Computed values

MACE-MPA-0 (machine-learned potential) gives Ag substituting for Cu (next to 2 Al, 8 Cu and 2 Ni) in NiCu6Al [P4/mmm] (1 in 24) a substitution energy E_sub of 0.58 eV.

hybrid DFT (HSE06) predicts that substitutional titanium on the silicon site (Ti_Si) in wurtzite-stannite MgCu2SiS4 (1 in 4) has a calculated largest Eg near the Fermi energy of 2.468 eV and a calculated E_LUMO − E_HOMO of 2.468 eV. Experiment gives undoped MgCu2SiS4 (orthorhombic, Pmn21) a band gap of 3.2 eV.

HISS+SOC gives a (1 1 0)-oriented Sr2RuH6 surface [Fm-3m] (10.6 Å film) a calculated Eg (direct) of 3.443 eV.

hybrid DFT (HSE06) gives a (1 0 0)-oriented BeZn2Te3 surface [Imm2] (6.3 Å film) an avg. NN distance rNN of 2.479 Å, a slab thickness d between the centres of the outermost atoms of 4.598 Å and a minimum atomic pair distance r_min of 2.366 Å.

DFT-LDA gives a neutral platinum monovacancy (V_Pt) (site 2 of 5) in ordered PtSe1.4Te0.6 [P3m1] (45-atom cell) a density of states within about 0.4 eV of the Fermi energy of 0.335 states/eV per atom.

DFT (PBEsol) gives CrCo7 [P-6m2] (remark: doubtful) a unit-cell edge length a of 4.927 Å and a unit-cell parameter c of 3.926 Å.

rev-vdW-DF2 predicts that the (010) surface of IrGaAl4 [I41/amd] (10.5 Å film) has a density of states within about 0.2 eV of the Fermi energy of 0.389 states/eV per atom.

DFT (PBEsol) gives a (1 1 0)-oriented YSc2Cu surface [Cmcm] (12.7 Å film) a density of states within about 0.2 eV of the Fermi energy of 1.339 states/eV per atom.

vdW-DF2 predicts that substitutional hafnium on the zirconium site (Hf_Zr) in Sc3ZrSn2 [P-4m2] (1 in 4) (remark: doubtful: it includes the strain energy of another functional's geometry) has a substitution energy E_sub of 0.28 eV.

DFT (PBEsol) predicts that NiRu8 [I4/mmm] has a volume per atom of 13.1 A^3/atom.

r2SCAN+D3(BJ)-ATM gives a (1 1 0)-oriented Sr2MgSn surface [Fm-3m] (8.5 Å film) (remark: doubtful) a work function φ of 3.17 eV.

hybrid DFT (HSE06) predicts that a (0 0 1)-oriented Cs2HgF4 surface [I4/mmm] (14.2 Å film) has an ionization energy of 6.11 eV.

hybrid DFT (HSE06) predicts that a (0 0 1)-oriented cotunnite-type manganous fluoride surface [Pnma] (13.7 Å film) (remark: not the ground state) has an ionization energy of 7.49 eV.

DFT (r2SCAN) gives a neutral silicon monovacancy (V_Si) (6-fold site) in Co6ZrSi4 [P-6m2] (33-atom cell, from the pure elements) (remark: doubtful) an energy of formation of 3.01 eV.

r2SCAN+D3(BJ) gives a neutral aluminum monovacancy (V_Al) in AlBrI2 [Cm] (36-atom cell) a mean outward relaxation of the nearest neighbours around the defect of -0.224 Å and a maximum atomic displacement in the host lattice of 1.734 Å.

DFT (r2SCAN) gives a neutral Ti-on-Be antisite (12-fold site) in Be12Ti [C2/m] (26-atom cell) a density of states within about 0.4 eV of the Fermi energy of 0.213 states/eV per atom.

r2SCAN+D3(BJ) predicts that a neutral phosphorus monovacancy (V_P) (site 1 of 2) in Sr8AuP5 [I-4] (28-atom cell) has a calculated E_LUMO − E_HOMO of 0.000 eV.

MVS predicts that a neutral calcium-on-cobalt antisite defect (Ca_Co) in škáchaite (CaCoC2O6) (40-atom cell) (remark: doubtful) has a calculated largest Eg near the Fermi energy of 1.218 eV.

hybrid DFT (HSE06) predicts that GaAlSe3 [Cc] has a conduction-band effective mass of 0.21 m_e.

DFT (PBEsol) predicts that the (11-20) surface of Cd3ZnSTe3 [R3m] (4.4 Å film) has an ionization energy of 5.52 eV.

DFT-LDA predicts that Zr2Ti4MoN7 [C2/m] has a calculated Eg of 0.00 eV.

HSEsol gives a (0 1 0)-oriented Hf5TaC6 surface [C2/m] (14.6 Å film) a density of states within about 0.2 eV of the Fermi energy of 0.192 states/eV per atom.

DFT (PBEsol) predicts that ordered Sc0.5In0.375Al0.125N [R3m] has an elastic tensor component C13 of 101.8 GPa, an elastic tensor component C33 of 397.1 GPa, an elastic tensor component C44 of 104.9 GPa and a νH of 0.253.

PET-MAD-S 1.6 (machine-learned potential) gives a (1 0 0)-oriented FrNaH2 surface [P4/nmm] (18.0 Å film) a surface formation energy of 0.18 J/m^2.